Simulation summary

BAs (F-43m, no. 216), pure-edge Lomer dislocation with b = a/2⟨110⟩, Burgers vector 1/2⟨110⟩, line along ⟨110⟩, glide plane (001), core structure: 5/7 ring, dipole array with cores 16 Å apart
functional: DFT (r2SCAN)
remark: not checked against measurements; the crystal between the cell's cores is strongly sheared
line energy (core and elastic parts, mean of the As and B cores): 1.731 eV/Å
prelogarithmic elastic factor: 0.940 eV/Å
excess volume per unit length (mean of the As and B cores): 3.7 Å³/Å

amorphous In-Ga oxide (In:Ga = 2:1), Ga atom (bonded to 5 O; 2.93 Å from the defect) at interstitial H (charge +1; as a hydroxyl; nearest metals In at 2.4 Å, In at 2.6 Å, In at 2.7 Å, In at 2.7 Å and Ga at 2.9 Å)
functional: HSE06 on r²SCAN geometries
remark: such values missed their lab check; a learned potential made the glass
quadrupole coupling C_Q of ⁷¹Ga: 12.5 MHz

diamond cubic Si, complex formed by a substitutional platinum atom and a substitutional nitrogen atom, charge +1, C3v symmetry, local vibrational mode: the only one, 2-fold degenerate
functional: RPBE at r²SCAN's lattice
harmonic wavenumber (64-site cell): 557 cm-1

α-cristobalite SiO2(101) with 4.9 single Si-OH groups per nm², etch step (*O)3Si(OH) + COF2(g) → (*O)3SiF + COF(OH)(g) (COF2 replacing OH), simulation cell with a 1.63 nm² cross-section parallel to the surface
functional: HSE06-D3(BJ)//r²SCAN+rVV10
remark: r2SCAN+rVV10 missed its lab check on barriers
activation barrier (from the adsorbed state): 1.27 eV
transition-state energy (relative to the separated reactants): 0.88 eV
reverse barrier (from the adsorbed products): 2.30 eV

gas-phase electron-impact dissociative ionization e + BH2(NCO) → BH(NCO)⁺ + H + 2e
functional: CCSD(T)//ωB97X-D3(BJ)
remark: not checked against measurements
thermochemical threshold energy at 0 K: 11.32 eV

Si at the Mo Σ3 (112) symmetric tilt GB with [1-10] tilt axis (bcc), substitutional at the most open Mo site, one solute per 0.73 nm²
functional: DFT (r2SCAN)
remark: this method missed its lab check
segregation energy from a substitutional site in bulk Mo (negative if bound): -0.02 eV

zinc-blende SiGe, complex formed by the hydrogen interstitial and a silicon monovacancy, an ordered alloy, charge -1, spin 1, about C3v symmetry, nucleus: Si with 4 Ge at 2.40 Å, 6.14 Å from the atom with the most spin, mean of 3 alike
functional: DD-PBE0 on HSE06 geometries
remark: the isotropic part lacks core polarization
isotropic ²⁹Si hyperfine coupling a: -4.39 MHz
axial ²⁹Si hyperfine coupling b (A∥ = a + 2b): -0.68 MHz

amorphous InGaZnO4 generated with a cooling rate of 3 K/ps, O atom (bonded to 2 Ga and 1 Zn; 3.21 Å from the defect) at interstitial H (charge -1; as H on metal; nearest metals Ga at 1.6 Å, Zn at 1.8 Å, Zn at 2.5 Å, Ga at 2.6 Å and Zn at 2.7 Å)
functional: DFT (r2SCAN)
remark: such values missed their lab check; a learned potential made the glass; usually not the lowest form at this charge
quadrupole coupling C_Q of ¹⁷O: 5.69 MHz
field-gradient asymmetry η: 0.22